{"compound": "Zn₃Al", "space_group": "P4/mmm", "system": "(110) facet, thickness t = 5.9 Å", "method": "HSE06 hybrid DFT", "calculated bandgap energy [eV]": 0.00}
{"compound": "TiPd4Al3", "space_group": "R-3m", "system": "(11-20) surface, 6.5 Å film", "method": "WC", "calculated bandgap energy [eV]": 0.00}
{"compound": "Sr₃ZnNb₂O₉ (strontium zinc niobate)", "space_group": "P3̄m1", "method": "DFT-LDA", "calculated bandgap energy [eV]": 2.88}
{"compound": "NiCuSb2", "space_group": "P-3m1", "system": "(10-10) surface, 3.5 Å film", "method": "DFT-LDA", "calculated bandgap energy [eV]": 0.00}
{"compound": "HfZr2In", "space_group": "P4/mmm", "method": "optB88-vdW", "calculated bandgap energy [eV]": 0.00}
{"compound": "MgTaIrZn", "space_group": "F4̄3m", "method": "r2SCAN+SOC", "remark": "doubtful: the gap is so narrow that the bands may be crossed or inverted", "calculated bandgap energy [eV]": 0.10}
{"compound": "rock-salt chromium nitride", "method": "PBEsol+SOC", "remark": "not the ground state", "calculated bandgap energy [eV]": 0.00}
{"compound": "Mg₂Zn₃S₄Se", "space_group": "I4̄m2", "method": "HSE06 hybrid DFT", "calculated bandgap energy [eV]": 3.47}
{"compound": "YSeO3F", "space_group": "P21/c", "system": "(001) surface, 7.0 Å film", "method": "HSE06 hybrid DFT", "calculated bandgap energy [eV]": 6.07}
{"compound": "Li2SnF6", "space_group": "P42/mnm", "system": "(001) surface, 13.8 Å film", "method": "HSE06 hybrid DFT", "calculated bandgap energy [eV]": 7.78}
{"compound": "Mg2STe", "space_group": "P3m1", "method": "DFT (PBEsol)", "calculated bandgap energy [eV]": 1.45}
{"compound": "MoAl", "system": "(100)-oriented film, ≈8 Å thick, Al → Si substitution at the outermost Al sites", "method": "HSE06 hybrid DFT", "calculated bandgap energy [eV]": 0.00}
{"compound": "Na₂AlScTeSe₃", "space_group": "C2/m", "method": "B3PW91", "calculated bandgap energy [eV]": 1.78}
{"compound": "PdAuAl₄", "system": "(101)-oriented film, approximately 14 Å thick, {111} in cubic notation, with gallium replacing the outermost aluminum", "method": "HSE06 hybrid DFT", "calculated bandgap energy [eV]": 0.00}
{"compound": "In₂PbF₄", "space_group": "I4/mmm", "system": "2D form, 2 layers thick", "method": "r2SCAN+rVV10", "calculated bandgap energy [eV]": 1.29}
{"compound": "Mn₂CoAl₂B₂", "space_group": "Cmmm", "method": "HSE12s", "calculated bandgap energy [eV]": 0.00}
{"compound": "FrNa₂AsS₄", "space_group": "I4̄2m", "system": "(100) facet, thickness t = 7.2 Å", "method": "HISS", "calculated bandgap energy [eV]": 3.92}
{"compound": "Li₂MgZrSe₄", "space_group": "P2/m", "method": "HSE06 hybrid DFT", "calculated bandgap energy [eV]": 1.29}
{"compound": "ScTlGeBr6", "space_group": "P312", "system": "(11-20) surface, 14.0 Å film", "method": "HSE06 hybrid DFT", "calculated bandgap energy [eV]": 3.85}
{"compound": "AgCu₇", "space_group": "P2/m", "method": "HSE06 hybrid DFT", "calculated bandgap energy [eV]": 0.00}
{"compound": "SrCaNiZn", "space_group": "R3m", "system": "(112̄0) facet, thickness t = 6.3 Å", "method": "DFT (PBEsol)", "calculated bandgap energy [eV]": 0.00}
{"compound": "In₅Ga₃P₄As₄", "space_group": "Cm", "method": "HSE06 hybrid DFT", "calculated bandgap energy [eV]": 1.04}
{"compound": "SrUO₄ (strontium uranate)", "space_group": "R3̄m", "method": "rMS-RPBEl", "calculated bandgap energy [eV]": 2.10}
{"compound": "TaIrZn2", "space_group": "I-4m2", "system": "(100) surface, 4.2 Å film", "method": "r2SCAN meta-GGA", "calculated bandgap energy [eV]": 0.00}
{"compound": "Hf2GaC", "space_group": "R-3m", "system": "(11-20) surface, 6.5 Å film", "method": "r2SCAN meta-GGA", "calculated bandgap energy [eV]": 0.00}
{"compound": "Hf2Zr4GaSb2", "space_group": "Amm2", "method": "rSCAN", "calculated bandgap energy [eV]": 0.00}
{"compound": "NbIrCo", "space_group": "P6₃/mmc", "system": "(112̄0) facet, thickness t = 8.4 Å", "method": "DFT-LDA", "calculated bandgap energy [eV]": 0.00}
{"compound": "Zr₂Ag₃", "space_group": "I4/mmm", "system": "(110) facet, thickness t = 4.7 Å", "method": "HSE03", "calculated bandgap energy [eV]": 0.00}
{"compound": "Fr₂ThI₆", "space_group": "P3̄m1", "method": "HSE06 hybrid DFT", "calculated bandgap energy [eV]": 4.09}
{"compound": "TaNbO5", "space_group": "P21/m", "method": "HSE06@PBE", "calculated bandgap energy [eV]": 4.10}
{"compound": "GaTeSiAs", "space_group": "P3m1", "system": "2D form, 4 layers thick", "method": "HSE06+D3", "remark": "doubtful", "calculated bandgap energy [eV]": 0.70}
{"compound": "InGeTe", "space_group": "R3̄m", "system": "2D form, 1 ML", "method": "HSE06+D3(BJ)", "calculated bandgap energy [eV]": 0.77}